DFT results

PdMnSbBi in P3m1, -0.75% biaxial strain in the (0001) plane / DFT-PBEsol / density of states within about 0.4 eV of the Fermi level 0.622 states/eV per atom / largest spin moment on one atom 3.320 μB / energy relative to the unstrained cell 0.591 meV/atom / mean in-plane stress, positive in tension -0.599 GPa
TiSiO₄ in No. 216, P = 2 GPa / BLYP (remark: doubtful) / hole mass (harmonic mean over directions) 1.649 m_e